optB88-vdW gives ordered K0.5Li0.5CuBr2 (space group I222, No. 23) a directionally averaged hole effective mass (harmonic mean) of 1.033 m0.
GGA-PBEsol gives NaTl2TaO4 (space group Cm, No. 8) a directionally averaged hole effective mass (harmonic mean) of 1.286 m0, a G_VRH of 12.02 GPa, a Young's modulus (Voigt–Reuss–Hill average) of 31.79 GPa, a Voigt-Reuss-Hill Poisson ratio ν_VRH of 0.322 and a longitudinal wave speed cL in a polycrystal of 2.474 km/s.
DFT-LDA predicts that Cu2CdSiS2Te2 (space group C2, No. 5) has a directionally averaged hole effective mass (harmonic mean) of 0.215 m0, a G_VRH of 27.96 GPa, a Young's modulus (Voigt–Reuss–Hill average) of 74.38 GPa, a Voigt-Reuss-Hill Poisson ratio ν_VRH of 0.330 and a longitudinal wave speed cL in a polycrystal of 4.489 km/s.
mBEEF predicts that ordered RbBr0.2I0.8 (space group I4/mmm, No. 139) has a directionally averaged hole effective mass (harmonic mean) of 1.628 m0.